Computed values

HISS predicts that an unsaturated bond on a Si atom bonded to three O atoms, close to the interface of SiO$_2$ on Si$_{0.75}$Ge$_{0.25}$(001) strained to match Si (3.6 Å into the amorphous SiO2 from interface 2, total charge +1, reaction: Si-H + H on an anion → bare Si + H2) (remark: one path at one site in one model; the same calculation in HSE06 missed its lab check) has an E$_a$ (forward) of 0.85 eV, an E$_a$,rev of 0.43 eV and a reaction energy of 0.42 eV. PBEsol on r2SCAN+rVV10 geometries predicts that an unsupported MgO(100) film (NaCl structure, Fm-3m, 8 cation layers) ((2×2) cell, 2 HCl(ads)/35 Å² on each side) (remark: not checked against measurements; sensitive to the arrangement of H) has a magnitude of the vacuum-level offset between the two faces of 1.53 eV. DFT-PBEsol gives polar orthorhombic (Pca21) Hf0.5Zr0.5O2 with Ti on 6.25% of the cation sites ((111) film at +1% biaxial strain, one quasi-random Hf15Zr15Ti2O64 cell, single domain, axis 1 the long one and 3 along the polarization as counted from fluorite) (remark: not checked against measurements) an elastic stiffness constant C$_{44}$ of 79 GPa, an elastic stiffness constant C$_{55}$ of 66 GPa and an elastic stiffness constant C$_{66}$ of 113 GPa. LC-ωPBE-D3(BJ)/SMD//B3LYP-D4 with no outer waters gives the aqueous equilibrium [Cd(NH2OH)(H2O)5]²⁺ + NH2OH ⇌ [Cd(NH2OH)2(H2O)5]²⁺ (ligand, in any protonation state: hydroxylamine) (remark: the same calculation in ωB97M-V/SMD missed its lab check; the method's mean absolute error on like measurements is 8.8 log units) a log₁₀ K$_{bind}$ (25 °C) of -0.6. B2GP-PLYP-D3(BJ)//ωB97X-D3(BJ) predicts that the gas-phase dissociative electron attachment e⁻ + BHMeCl → BMeCl⁻ + H (remark: not checked against measurements) has a thermochemical onset at 0 K of 3.85 eV. r2SCAN-D4//ωB97X-D3(BJ) predicts that gaseous TiH(NHMe)3 (name: hydridotris(methylamido)titanium) (remark: not checked against measurements) has a vertical IE of 8.02 eV, a first adiabatic ionization energy (cation relaxes to a rearranged structure) of 6.44 eV, an adiabatic electron affinity EA_ad of 0.09 eV and an anion VDE of 0.59 eV. HSE06-D3//r2SCAN+rVV10 gives WOCl$_4$ adsorbed on the amorphous Al$_2$O$_3$ surface carrying 7.2 OH per square nanometre (adsorbed without dissociation, 0.90/nm²) (remark: not checked against measurements; one small patch, and a learned potential made the glass; the surface is metastable, as it has a lower form; a bond of the surface opens) an E$_{ads}$ (negative for stable adsorption) of -1.89 eV. r2SCAN ΔSCF on r2SCAN+rVV10 geometries gives a surface Co atom (bonded to 7 Si, and to C of the adsorbate; 0.5 Å below the adsorbate-free surface's top heavy atom) beside intact adsorbed acetylacetone (enol) on CoSi$_2$(111) (bare, Si-Co-Si termination) (at a coverage of 0.91/nm²) (remark: its lab check passed, but had no case like this) a XPS chemical shift of Co 2p3/2 from the substrate component of 0.00 eV, an initial-state Co 2p3/2 chemical shift referenced to the substrate signal of 0.06 eV and a final-state (screening) contribution to the Co 2p3/2 binding energy shift from the substrate line of -0.06 eV. transition-state theory on ωB97M(2)//PBE0-D3(BJ) gives the gas-phase reaction ReO3(OiPr) → ReO3(OH) + propene (remark: not checked against measurements) a log10 of the HPL rate constant k∞ in s⁻¹ at 200 °C of -6.9, a log10 of the HPL rate constant k∞ in s⁻¹ at 300 °C of -3.3 and a log10 of the HPL rate constant k∞ in s⁻¹ at 400 °C of -0.7. DFT-HSE06 gives O-deficient site (V_O) with 2 H added, close to the a-HfO$_2$/a-InGaZn$_4$O$_7$ interface (z = 1.8 Å into amorphous HfO$_2$, with z = 0 at interface 1) (remark: one site in one model; the defect moves or rebonds away from this site; a lower structure may be missing; not checked against measurements) a total energy gain from adding 2 free H atoms, charge state +2 throughout of 3.87 eV. DFT-r2SCAN predicts that an O atom (bonded to 2 In and 1 Ga; to 3 In and 1 Ga without the defect; 2.30 Å from the defect) at an O vacancy (charge 0; the missing O was bonded to 2 In and 1 Ga; nearest metals Ga at 1.6 Å, In at 1.9 Å, In at 2.6 Å, Zn at 2.7 Å and Zn at 2.9 Å) in amorphous indium gallium zinc oxide with an atomic ratio of In:Ga:Zn = 2:1:1 (remark: not checked against measurements; a learned potential made the glass; with the core hole its sign may differ) has an O 1s binding energy shift without final-state effects, relative to the O average in the defect-free film of -0.39 eV and an initial-state O 1s core-level binding energy shift relative to the same atom in the defect-free structure of -0.10 eV. rev-vdW-DF2 gives CHNH$_2$* → CHNH* + H* on Si/Ti-terminated Ti$_5$Si$_3$(0001) (remark: this method missed its lab check; the program warned about an electronic state) a barrier height from the adsorbed reactant to the transition state of 1.11 eV.